PBEsol predicts that trigonal Cu$_2$GeSnY$_2$ (space group No. 156) has a V/N of 19.5 Å³ per atom.
r²SCAN predicts that rhombohedral F$_6$MnRh (space group No. 148) (remark: not the ground state; doubtful: the run may have ended in a false, metastable or unconverged electronic or spin state) has a lowest optical phonon frequency at Γ (imaginary shown as negative) of -1288 cm-1.